{"formula": "Si3Ge2Sn", "sg": "Imm2", "case": "uniaxially strained by -0.8% along [100]", "xc": "PBEsol", "volume per atom [Å³/atom]": 23}
{"formula": "Ag5CuSn2", "sg": "Pmm2", "case": "uniaxially strained by -4.5% along [100]", "xc": "MACE-MPA-0 (machine-learned potential)", "volume per atom [Å³/atom]": 19}